Simulation summary

At the r2SCAN on r2SCAN+rVV10 geometries level, a surface Mo atom (bonded to 10 Mo, and to C of the adsorbate; 0.1 Å above the adsorbate-free surface's top heavy atom; one of 2 alike) beside intact adsorbed SiMe3(NHSiMe3) on bare Mo(110) (coverage 0.89 per nm²) shows a Bader charge on Mo in the ground state of 0.06 e and a Bader charge on core-ionised Mo, counting the hole's positive charge of -0.37 e.